Simulation summary

We ran AM05 on the lanthanum titanium oxide LaTiO₃ (C2/m, no. 12) (remark: doubtful: it includes the strain energy of another functional's geometry) and found that its formation enthalpy is -3.28 eV per atom.

We ran MACE-MPA-0+D3(BJ) (machine-learned potential) on InGa₂TeSe₂ (Cm, no. 8) and found that its formation enthalpy is -0.47 eV per atom.